amorphous mixed oxide of indium, gallium and zinc in the atomic proportions 5:1:6, 11 O atoms (those within 4 Å of the defect) at an O vacancy (charge +2; the missing O was bonded to 1 In and 2 Zn; nearest metals In at 2.2 Å, Zn at 2.7 Å, Zn at 2.8 Å, Zn at 2.8 Å and Zn at 3.0 Å) by r²SCAN (remark: not checked against measurements; a learned potential made the glass; includes a lasting rearrangement of the glass; without the cell's charged background, about 0.2 eV higher per unit of positive charge) -> average initial-state O 1s core-level binding energy shift relative to the same atoms in the defect-free structure 0.03 eV
amorphous In-Zn-O with In:Zn = 2:1, 11 O atoms (those within 4 Å of the defect) at interstitial H (charge -1; as H on metal; nearest metals In at 1.8 Å, In at 1.9 Å, Zn at 2.9 Å, In at 3.0 Å and In at 3.2 Å) by r²SCAN (remark: not checked against measurements; a learned potential made the glass; usually not the lowest form at this charge; without the cell's charged background, about 0.2 eV higher per unit of positive charge) -> average initial-state O 1s core-level binding energy shift relative to the same atoms in the defect-free structure -0.05 eV
amorphous In-Ga-O with In:Ga = 2:1, 20 O atoms (those within 4 Å of the defect) at an O vacancy with one H 4.1 Å away (charge -1; as H on metal; the missing O was bonded to 1 In and 2 Ga; the metals nearest to the vacant site are In at 1.6 Å, In at 1.6 Å, In at 2.9 Å, In at 3.2 Å and Ga at 3.5 Å) by r²SCAN (remark: not checked against measurements; a learned potential made the glass; metals trap two of the electrons, and in HSE06 such forms are almost never as stable as charge +1; without the cell's charged background, about 0.2 eV higher per unit of positive charge) -> average initial-state O 1s core-level binding energy shift relative to the same atoms in the defect-free structure -0.26 eV
amorphous mixed oxide of indium, gallium and zinc in the atomic proportions 3:1:2, 12 O atoms (those within 4 Å of the defect) at an O vacancy holding one H (charge -1; as H on metal; the missing O was bonded to 3 In and 1 Ga; nearest metals In at 2.0 Å, Ga at 2.1 Å, In at 2.2 Å, In at 2.2 Å and Zn at 3.3 Å) by r²SCAN (remark: not checked against measurements; a learned potential made the glass; it may ionize in a larger cell; metals trap two of the electrons, and in HSE06 such forms are almost never as stable as charge +1; without the cell's charged background, about 0.2 eV higher per unit of positive charge) -> average initial-state O 1s core-level binding energy shift relative to the same atoms in the defect-free structure -0.06 eV
amorphous In-Ga-Zn oxide (In:Ga:Zn = 5:1:3), 17 O atoms (those within 4 Å of the defect) at an O vacancy holding two H (charge 0; as two H on metals; the missing O was bonded to 2 In and 2 Zn; nearest metals In at 2.1 Å, Zn at 2.3 Å, In at 2.4 Å, Zn at 2.6 Å and Zn at 3.7 Å) by r²SCAN (remark: not checked against measurements; a learned potential made the glass) -> average initial-state O 1s core-level binding energy shift relative to the same atoms in the defect-free structure -0.04 eV
amorphous In-Zn-O with In:Zn = 1:5, 12 non-hydroxyl O atoms (those within 4 Å of the defect) at interstitial H (charge -1; as a hydroxyl; nearest metals Zn at 2.4 Å, Zn at 2.4 Å, In at 2.6 Å, Zn at 2.7 Å and In at 2.9 Å) by r²SCAN (remark: not checked against measurements; a learned potential made the glass; it may ionize in a larger cell; metals trap two of the electrons, and in HSE06 such forms are almost never as stable as charge +1; without the cell's charged background, about 0.2 eV higher per unit of positive charge) -> average initial-state O 1s core-level binding energy shift relative to the same atoms in the defect-free structure 0.00 eV
amorphous In-Zn oxide (In:Zn = 5:1), 9 O atoms (those within 4 Å of the defect) at an O vacancy (charge 0; the missing O was bonded to 4 In; nearest metals In at 1.9 Å, In at 1.9 Å, In at 2.3 Å, In at 2.4 Å and In at 3.8 Å) by r²SCAN (remark: not checked against measurements; a learned potential made the glass; it may ionize in a larger cell) -> average initial-state O 1s core-level binding energy shift relative to the same atoms in the defect-free structure 0.13 eV
amorphous Ga-Zn-O with Ga:Zn = 1:1, 13 non-hydroxyl O atoms (those within 4 Å of the defect) at interstitial H (charge -1; as a hydroxyl; nearest metals Zn at 2.2 Å, Zn at 2.4 Å, Ga at 2.5 Å, Ga at 3.0 Å and Ga at 3.0 Å) by r²SCAN (remark: not checked against measurements; a learned potential made the glass; metals trap two of the electrons; includes a lasting rearrangement of the glass; without the cell's charged background, about 0.2 eV higher per unit of positive charge) -> average initial-state O 1s core-level binding energy shift relative to the same atoms in the defect-free structure 0.21 eV